* gaseous Mo(NH2)3⁻, anion of: triamidomolybdenum: ωB97M-V//ωB97X-D3(BJ) spin multiplicity of the lowest electronic state 3
* gaseous O2CH⁺, rearranged, cation of: the neutral radical of the formato ligand: ωB97M-V//ωB97X-D3(BJ) spin multiplicity of the lowest electronic state 1
* gaseous IrF2(OH)⁺, cation of: difluoro(hydroxo)iridium: ωB97M-V//ωB97X-D3(BJ) spin multiplicity of the lowest electronic state 2
* gaseous Rh(thd)3, thd: 2,2,6,6-tetramethyl-3,5-heptanedionato: ωB97M-V//PBE0-D3(BJ) ground-state spin multiplicity, M = 2S + 1 1